formula; space group; theory; remark; result
Zn3Hg5Se4Te4; P1; Stillinger-Weber (force field); -; "transverse speed of sound in a polycrystal 1.638 km/s; elastic Debye temperature 178.7 K"
Rb2CrH5; P4/mmm; PBEsol; not the ground state; largest spin moment on one atom 2.269 μB